GaAl4P2As3 (Imm2)
functional: r²SCAN
min. optical phonon freq. at Γ (imag. as negative): 74.97 cm⁻¹

TiB3N4 (Pm)
functional: GGA-PBEsol
remark: without LO-TO splitting
top zone-centre optical mode: 1238 cm⁻¹